Formula & Symmetry & Functional & Bulk modulus [GPa] \\
\hline
ZrTiCu & Cmmm, no. 65 & PET-OMat-S (machine-learned potential) & 107 \\